Compound, System, Functional, Remark, Result
amorphous phase of Al₃O₃N, "reaction Al-N + HCl → Al-Cl + H-N of one molecule with one Al-N bond, local environment of one typical 1.97 Å bond: 3 O and 2 N around the attacked Al, 4 Al around the leaving N, whose remaining bonds make 88°, 98° and 124° with that bond", PBE0-D3(BJ) on r2SCAN+rVV10 geometries, a learned potential made the glass, computed band gap at Γ of the host cell before the molecule is added 5.61 eV
amorphous Na2Si2O5, "reaction Na-O + HF → Na-F + H-O of one molecule with one Na-O bond, at one 2.2 Å bond picked for a low transition state and for a low product, with the attacked Na bonded to 3 O, and the leaving O to 1 Si and 2 Na at angles of 87° and 145° to the bond", PBE0-D3(BJ) on r2SCAN+rVV10 geometries, a learned potential made the glass, computed band gap at Γ of the host cell before the molecule is added 5.85 eV
amorphous MgSiO3, "reaction Mg-O + HCl → Mg-Cl + H-O of one molecule with one Mg-O bond, at one 1.88 Å bond picked for a low product, with the attacked Mg bonded to 4 O, and the leaving O to 1 Si and 2 Mg at angles of 118° and 119° to the bond", r2SCAN+rVV10, a learned potential made the glass, computed band gap at Γ of the host cell before the molecule is added 4.24 eV
borosilicate glass with four B to 15 Si (modelled as Si30B8O72), "reaction Si-O + NH3 → Si-NH2 + H-O of one molecule with one Si-O bond, at one 1.63 Å bond picked for a low transition state and for a low product, with the attacked Si bonded to 4 O, and the leaving O to 1 B and 1 Si at an angle of 137° to the bond", PBE0-D3(BJ) on r2SCAN+rVV10 geometries, the glass is a bond-switching model, computed band gap at Γ of the host cell before the molecule is added 8.28 eV; computed HOMO–LUMO gap of the reactant-complex cell at Γ 7.81 eV; computed HOMO–LUMO gap of the transition-state cell at Γ 6.97 eV; computed Γ–Γ gap of the periodic cell in the product configuration 7.66 eV
hydrogenated amorphous silicon carbide (SiC:H) with 42% H (modelled as Si40C44H60), "reaction Si-H + HBr → Si-Br + H2 of one molecule with one Si-H bond, at one 1.48 Å bond picked as typical, with the attacked Si bonded to 1 H, 1 C and 2 Si, and the leaving H to 1 Si", PBE0-D3(BJ) on r2SCAN+rVV10 geometries, the glass is a bond-switching model; the molecule is no longer intact at the start, computed HOMO–LUMO gap of the reactant-complex cell at Γ 4.16 eV
amorphous phase of Ga₂O₃, "reaction Ga-O + H2 → Ga-H + H-O of one molecule with one Ga-O bond, at a typical 1.84 Å bond making Ga–O–Ga angles of 99° and 129°, target Ga bonded to 5 O, leaving O to 3 Ga", PBE0-D3(BJ) on r2SCAN+rVV10 geometries, a learned potential made the glass; reducing the cations instead may be far more favourable; the attacked bond doesn't fully break, computed HOMO–LUMO gap of the transition-state cell at Γ 4.45 eV; computed Γ–Γ gap of the periodic cell in the product configuration 4.51 eV
amorphous phase of LaAlO₃, "reaction La-O + HBr → La-Br + H-O of one molecule with one La-O bond, at one 2.32 Å La–O bond chosen for a low-energy product, with the attacked La bonded to 6 O and the leaving O bonded to 4 La at 108°, 112° and 126° to the bond", PBE0-D3(BJ) on r2SCAN+rVV10 geometries, a learned potential made the glass; the molecule falls apart with no barrier; the attacked bond doesn't fully break, computed Γ–Γ gap of the periodic cell in the product configuration 5.87 eV
amorphous TeO2, "reaction Te-O + H2O → Te-OH + H-O of one molecule with one Te-O bond, at one 2.02 Å bond picked as typical, with the attacked Te bonded to 4 O, and the leaving O to 2 Te at an angle of 119° to the bond", PBE0-D3(BJ) on r2SCAN+rVV10 geometries, a learned potential made the glass; the attacked bond doesn't fully break, computed HOMO–LUMO gap of the transition-state cell at Γ 4.72 eV; computed Γ–Γ gap of the periodic cell in the product configuration 4.73 eV
amorphous phase of SnO₂, "reaction Sn-O + NH3 → Sn-NH2 + H-O of one molecule with one Sn-O bond, single representative site, r(Sn–O) = 2.12 Å, 6 O on the attacked Sn, 4 Sn on the leaving O, angles to the bond 95°/100°/117°", PBE0-D3(BJ) on r2SCAN+rVV10 geometries, a learned potential made the glass, computed band gap at Γ of the host cell before the molecule is added 2.87 eV; computed HOMO–LUMO gap of the reactant-complex cell at Γ 2.88 eV; computed HOMO–LUMO gap of the transition-state cell at Γ 2.96 eV; computed Γ–Γ gap of the periodic cell in the product configuration 2.85 eV
amorphous phase of GeO₂, "reaction Ge-O + NH3 → Ge-NH2 + H-O of one molecule with one Ge-O bond, for cleavage of one 1.75 Å bond selected for a low transition-state energy, where the attacked Ge has 4 O neighbors and the departing O has 2 Ge neighbors, with an Ge–O–Ge angle of 160°", PBE0-D3(BJ) on r2SCAN+rVV10 geometries, a learned potential made the glass, computed band gap at Γ of the host cell before the molecule is added 5.89 eV; computed HOMO–LUMO gap of the reactant-complex cell at Γ 5.62 eV